With r²SCAN+rVV10 on rev-vdW-DF2 geometries, we obtain for an ordered monolayer of the thiol C11H24OS (R-SH → RS* + ½ H2, R = 11-hydroxyundecyl) on bare Ir(111) (5.24 molecules per nm², 1 per cell) (remark: not checked against measurements) a work function of the uncoated surface of 5.64 eV.